## rock-salt SrSe (Fm-3m), +2% biaxial strain in the (001) plane
WC results
remark: doubtful
electron effective mass: 0.39 m_0

## ordered Sc0.5In0.5N (R-3m)
DFT-PBE results
electron effective mass: 0.70 m_0